polar o-ZrO₂ co-doped on the cation sublattice with Sc (3.12%) and Nb (3.12%), zero pressure, one Zr₃₀ScNbO₆₄ SQS by HSE06 (remark: not checked against measurements) → lattice constant a 5.264 Å, b 5.049 Å, c lattice parameter 5.077 Å
wurtzite GaN containing 8.33 at.% boron relative to total cations, zero pressure, one Ga₄₄B₄N₄₈ SQS by PBEsol (remark: not checked against measurements) → lattice constant a 3.130 Å, c lattice parameter 5.102 Å
polar Pca2₁ Hf₀.₅Zr₀.₅O₂ containing Sm on 12.5% of cation sites together with compensating O-site vacancies on 3.12% of O sites, zero pressure, one Hf₁₄Zr₁₄Sm₄O₆₂ SQS by LDA (remark: not checked against measurements; the polar phase is strongly distorted) → lattice constant a 5.166 Å, b 5.065 Å, c lattice parameter 5.093 Å
polar o-HfO₂ co-doped on the cation sublattice with Ba (3.12%) and Nb (6.25%), zero pressure, one Hf₂₉Nb₂BaO₆₄ SQS by r²SCAN (remark: not checked against measurements) → lattice constant a 5.269 Å, b 5.050 Å, c lattice parameter 5.082 Å
orthorhombic potassium metal (K) [#63], lattice parameters a < b < c by PBEsol (remark: in the main functional it relaxed into a higher symmetry) → a 4.653 Å, lattice constant b 8.057 Å, unit-cell parameter c 15.186 Å
rutile (110) TiO₂/SnO₂ SL, 1 cation planes alternating with 1, at zero stress, Pm space group, undistorted rutile axes ordered a ≤ b by r2SCAN+rVV10 (remark: not checked against measurements) → a 4.692 Å, lattice constant b 4.692 Å, unit cell parameter c 3.080 Å, V/Z 33.90 Å3, largest cell-angle deviation Δθ_max from 90° 0.9 degrees
Pca21-phase ZrO₂ doped with 3.12% La and 3.12% Gd (cation-site basis) and containing 1.56% compensating O vacancies (O-site basis), zero pressure, one Zr₃₀LaGdO₆₃ SQS by r2SCAN+rVV10 (remark: not checked against measurements) → lattice constant a 5.291 Å, b 5.079 Å, c lattice parameter 5.118 Å
Pca21-phase Hf₀.₅Zr₀.₅O₂ doped with 12.5% Y and 6.25% Ge (cation-site basis) and containing 3.12% compensating O vacancies (O-site basis), zero pressure, one Hf₁₃Zr₁₃Y₄Ge₂O₆₂ SQS by r²SCAN (remark: not checked against measurements) → lattice constant a 5.263 Å, b 5.095 Å, c lattice parameter 5.125 Å
h-BN-like AlN with 4.17% B substitution on the cation sublattice, layers constrained to be planar, epitaxial constraint: wurtzite-phase (0001), biaxial strain -3%, single quasirandom configuration, Al₄₆B₂N₄₈ by r2SCAN+rVV10 (remark: not checked against measurements) → lattice constant a 2.990 Å, c lattice parameter 4.786 Å
polar orthorhombic (Pca21) ZrO2 with Sc on 6.25% of the cation sites and compensating vacancies on 1.56% of the O sites, (001) film at +2% biaxial strain, one quasi-random Zr30Sc2O63 cell by r²SCAN (remark: not checked against measurements) → lattice constant a 5.382 Å, b 5.172 Å, c lattice parameter 5.052 Å
wurtzite ZnO containing 50 at.% magnesium relative to total cations, (0001) film, -1% biaxial strain, one Zn₂₄Mg₂₄O₄₈ SQS by r2SCAN+rVV10 (remark: not checked against measurements) → lattice constant a 3.215 Å, c lattice parameter 5.191 Å
wurtzite-structure GaN with an overall cation-site Sc fraction of 33.3% and the dopants filling adjacent cation layers along c in turn, no applied stress or strain, modeled with a Ga₃₂Sc₁₆N₄₈ cell by LDA → lattice constant a 3.248 Å, c lattice parameter 5.235 Å
polar Pca2₁ HfO₂ containing Gd on 6.25% of cation sites together with compensating O-site vacancies on 1.56% of O sites, (001) film, -2% biaxial strain, one Hf₃₀Gd₂O₆₃ SQS by LDA (remark: not checked against measurements) → lattice constant a 5.095 Å, b 4.896 Å, c lattice parameter 5.103 Å
wurtzite AlN containing 8.33 at.% scandium relative to total cations, (0001) film, +3% biaxial strain, one Al₄₄Sc₄N₄₈ SQS by r²SCAN (remark: not checked against measurements) → lattice constant a 3.240 Å, c lattice parameter 4.881 Å
rutile-phase TiO₂ with 4 substitutional Te on the Ti sublattice per 8-formula-unit supercell, single SQS, zero stress, space group P1, ideal rutile axes with a ≤ b by LDA (remark: not checked against measurements; functionals give different forms of the rutile cell) → a 4.750 Å, lattice constant b 4.771 Å, unit cell parameter c 3.209 Å, V/Z 36.30 Å3, largest cell-angle deviation Δθ_max from 90° 2.2 degrees
sphalerite-type GaN with Zn and Ta occupying 16.7% and 8.33% of the cation sublattice, respectively, zero pressure, one Ga₃₆Zn₈Ta₄N₄₈ SQS by r2SCAN+rVV10 (remark: not checked against measurements) → lattice constant a 4.538 Å